Simulation summary

Within r2SCAN, InPt8Sr3 (R3m, no. 160) is found to have a nearest-neighbour spacing d(Pt–Pt) of 2.70 Å, a Sr–Pt nearest-neighbor distance of 3.13 Å and a Pt–In nearest-neighbor distance of 3.14 Å.
Zn11Tb3 (Immm, no. 71) was studied in r2SCAN, where its nearest-neighbour spacing d(Zn–Zn) equals 2.45 Å and its Tb–Zn nearest-neighbor distance equals 3.01 Å.
Within r2SCAN, Ca3Mg5Si8O24 (P1) is found to have a Si–O nearest-neighbor distance of 1.58 Å, a Mg–O nearest-neighbor distance of 2.01 Å and a Ca–O nearest-neighbor distance of 2.28 Å.
Within r2SCAN+rVV10, AuLa2Se (Cmcm, no. 63) is found to have a La–Se nearest-neighbor distance of 3.02 Å and a La–Au nearest-neighbor distance of 3.09 Å.
CoLi2Fr2O4 (P-1, no. 2) was studied in r2SCAN+U, where its Co–O nearest-neighbor distance equals 1.77 Å, its Li–O nearest-neighbor distance equals 1.92 Å and its Fr–O nearest-neighbor distance equals 2.96 Å.
Within r2SCAN, Ag2Ca2Ge (C2/c, no. 15) is found to have an Ag–Ge nearest-neighbor distance of 2.76 Å and a Ca–Ag nearest-neighbor distance of 3.06 Å.
HfNa2KF8 (P2/m, no. 10) was studied in r2SCAN, where its nearest-neighbour spacing d(F–F) equals 2.00 Å, its Hf–F nearest-neighbor distance equals 2.00 Å, its Na–F nearest-neighbor distance equals 2.23 Å and its K–F nearest-neighbor distance equals 2.64 Å.
Cu2AgAu6 (C2/m) was studied in r2SCAN, where its Ag–Au nearest-neighbor distance equals 2.79 Å, its Cu–Au nearest-neighbor distance equals 2.79 Å and its nearest-neighbour spacing d(Au–Au) equals 2.82 Å.
AlRhHf (Pnma, no. 62) was studied in r2SCAN, where its Rh–Al nearest-neighbor distance equals 2.48 Å and its Hf–Rh nearest-neighbor distance equals 2.80 Å.
Within r2SCAN, K3YP2O8 (P-3m1, no. 164) is found to have a P–O nearest-neighbor distance of 1.50 Å, an Y–O nearest-neighbor distance of 2.23 Å and a K–O nearest-neighbor distance of 2.54 Å.
NbOF3 (P-1, no. 2) was studied in r2SCAN+rVV10, where its Nb–O nearest-neighbor distance equals 1.80 Å and its Nb–F nearest-neighbor distance equals 1.85 Å.
Ti4In5Al2 (P2/m) was studied in r2SCAN, where its nearest-neighbour spacing d(Al–Al) equals 2.58 Å, its Ti–Al nearest-neighbor distance equals 2.74 Å, its In–Al nearest-neighbor distance equals 2.80 Å and its Ti–In nearest-neighbor distance equals 2.95 Å.
Ir4Ca2Ge3As (P-4m2, no. 115) was studied in r2SCAN, where its Ir–Ge nearest-neighbor distance equals 2.45 Å, its Ir–As nearest-neighbor distance equals 2.46 Å and its Ca–Ge nearest-neighbor distance equals 3.24 Å.
Within r2SCAN+rVV10, Au2YTe3 (C2/m, no. 12) is found to have an Au–Te nearest-neighbor distance of 2.67 Å and an Y–Te nearest-neighbor distance of 3.02 Å.
Within r2SCAN, Y2TiRh4P3 (P-4m2) is found to have a Rh–P nearest-neighbor distance of 2.32 Å, a Ti–Rh nearest-neighbor distance of 2.47 Å and an Y–P nearest-neighbor distance of 2.96 Å.
Within r2SCAN, Zn2Ag4MgBa (R-3m, no. 166) is found to have a Mg–Ag nearest-neighbor distance of 2.63 Å, an Ag–Zn nearest-neighbor distance of 2.72 Å and a Ba–Ag nearest-neighbor distance of 3.43 Å.